SrMg2Ag4 in I4/mmm
functional: r²SCAN
ΔEf: -0.2 eV per atom

triclinic AuY4AsSe2 in P-1, No. 2
functional: r²SCAN
ΔEf: -1.7 eV per atom

rhombohedral Ru3TiBa4O12 in R-3m, No. 166
functional: LDA
remark: doubtful: it includes the strain energy of another functional's geometry
ΔEf: -2.5 eV per atom

Sn4Ge4SeSTe6 in P-1
functional: r²SCAN
ΔEf: -0.1 eV per atom

InSH in Pm
functional: PET-OMat-S (machine-learned potential)
remark: doubtful: it includes the strain energy of another functional's geometry
ΔEf: -0.4 eV per atom

tetragonal TaGeSb in P4/nmm, No. 129
functional: PBEsol
ΔEf: -0.3 eV per atom

GeSi4C2 in R3m
functional: r²SCAN+D3(BJ)-ATM
remark: doubtful: it includes the strain energy of another functional's geometry
ΔEf: 0.3 eV per atom

orthorhombic AlPd6Hf in Amm2, No. 38
functional: HSE06
remark: doubtful: it includes the strain energy of another functional's geometry
ΔEf: -0.9 eV per atom

Mg5Pt3 in Cmmm
functional: PET-MAD-S 1.6 (machine-learned potential)
ΔEf: -0.7 eV per atom

Hf2NbWC4 in C2/m
functional: PBEsol
ΔEf: -0.7 eV per atom

hexagonal Hg3Ir2Sc3 in P-62m, No. 189
functional: vdW-DF-cx
ΔEf: -0.6 eV per atom

rhombohedral SnAl2MgO6 in R3, No. 146
functional: SCAN+rVV10
remark: doubtful: it includes the strain energy of another functional's geometry
ΔEf: -2.9 eV per atom